DFT results

ZrNpBaCsO₆ (P4/nmm)
functional: r2SCAN meta-GGA
ρ: 7.30 g/cm³
energy above the lowest-energy combination of other phases: 120 meV atom⁻¹
cohesive energy of the solid: 6.16 eV per atom

Li₃BO₃ (R3̄c), spin-unpolarized
functional: DFT (PBE)
ρ: 2.32 g/cm³
cohesive energy of the solid: 5.10 eV per atom

Cs3KBeSe3 (P31c)
functional: r2SCAN+rVV10
ρ: 3.96 g/cm³
cohesive energy of the solid: 3.17 eV per atom

RbAuSe3 (C2/c)
functional: r2SCAN+rVV10
ρ: 5.60 g/cm³
cohesive energy of the solid: 3.01 eV per atom